Simulation summary

Q: What does PBEsol ΔSCF on r2SCAN+rVV10 geometries give for a surface Zn atom (bonded to 3 O, and to S of the adsorbate; 1.3 Å below the adsorbate-free surface's top heavy atom; one of 2 alike) beside the adsorbed product of the step OH* + EtSH → SEt* + H2O on hydroxylated wurtzite ZnO(0001), with 5.6 bridging OH per nm² (coverage 0.92 per nm²) (remark: its lab check passed, but had no case like this; the slab has an unscreened polarization field; the slab's own field lowers the top's lines by roughly 0.2 eV against the substrate's; the product may have lower forms)?
A: The Zn 2p3/2 binding energy shift relative to the substrate peak is 0.31 eV.

Q: What does r2SCAN ΔSCF on r2SCAN+rVV10 geometries give for a surface Zn atom (bonded to 3 O, and to Cl of the adsorbate; 1.6 Å below the adsorbate-free surface's top heavy atom) beside intact adsorbed TaCl5 on clean amorphous InGaZnO4 (coverage 0.86 per nm²) (remark: its lab check passed, but had no case like this; one small patch, and a learned potential made the glass; partly dissociated, with a bond stretched by over 18%; a bond of the surface opens)?
A: The Zn 2p3/2 binding energy shift relative to the substrate peak is 0.22 eV, the initial-state contribution to the substrate-referenced zinc 2p3/2 binding-energy shift is 0.20 eV and the final-state contribution to the Zn 2p3/2 core-level shift relative to the substrate peak is 0.02 eV.

Q: What does r2SCAN ΔSCF on r2SCAN+rVV10 geometries give for a Zn atom (bonded to 2 C, and to 2 O of the surface) of intact adsorbed ZnEt2 on hydroxylated monoclinic HfO2(-111), with 2.3 terminal OH and 2.3 bridging OH per nm² (coverage 0.76 per nm²) (remark: not checked against measurements)?
A: The core-level Zn 2p3/2 binding-energy shift (relative to Zn bonded to 2 C in gaseous ZnEt2) is -2.25 eV, the initial-state part of the Zn 2p3/2 shift (relative to Zn bonded to 2 C in gaseous ZnEt2) is -0.92 eV and the final-state (screening) part of the Zn 2p3/2 shift (relative to Zn bonded to 2 C in gaseous ZnEt2) is -1.33 eV.

Task: estimate the RPBE ΔSCF on r2SCAN+rVV10 geometries result for a Zn atom (in C2H5Zn; bonded to C, and to 3 Mo of the surface) of the adsorbed product of the step ZnEt2 → ZnEt* + Et* on adsorbate-free Mo (110) facet (coverage 0.89 per nm²) (remark: not checked against measurements; the product may have lower forms).
Answer: core-level Zn 2p3/2 binding-energy shift (relative to Zn bonded to 2 C in gaseous ZnEt2, after adding the adsorbate-free surface's work function) -2.84 eV

Q: What does r2SCAN ΔSCF on r2SCAN+rVV10 geometries give for a Zn atom (in C2H5Zn; bonded to C, and to 3 Rh of the surface) of the adsorbed product of the step ZnEt2 → ZnEt* + Et* on adsorbate-free Rh (111) facet (coverage 1.01 per nm²) (remark: not checked against measurements; the product may have lower forms)?
A: The core-level Zn 2p3/2 binding-energy shift (relative to Zn bonded to 2 C in gaseous ZnEt2, after adding the adsorbate-free surface's work function) is -2.52 eV, the initial-state part of the Zn 2p3/2 shift (relative to Zn bonded to 2 C in gaseous ZnEt2, after adding the adsorbate-free surface's work function) is 0.58 eV and the final-state (screening) part of the Zn 2p3/2 shift (relative to Zn bonded to 2 C in gaseous ZnEt2, after adding the adsorbate-free surface's work function) is -3.10 eV.